ZrTiZn4 in F-43m, no. 216, neutral Ti-on-Zr antisite defect, 24-atom cell by r2SCAN => mean density of states in a window of roughly ±0.4 eV centred on EF 0.418 states/eV per atom, spin polarization near the Fermi level 2.62 %, net magnetic moment of the simulation cell (spin only) 10.32 μ_B, largest single-site spin moment (m_max) 1.413 μ_B
BaRu2BP in I4mm, neutral B vacancy, 25-atom cell by r2SCAN+SOC => mean density of states in a window of roughly ±0.4 eV centred on EF 0.521 states/eV per atom
Zr6RuTe2 in P31m, Br substituting for Te, 1 in 6 by r2SCAN => mean density of states in a window of roughly ±0.4 eV centred on EF 0.741 states/eV per atom
PtCu3Al in R3m, no. 160, neutral Cu vacancy (next to 3 Al, 6 Cu and 3 Pt), 35-atom cell by PBEsol => mean density of states in a window of roughly ±0.4 eV centred on EF 0.399 states/eV per atom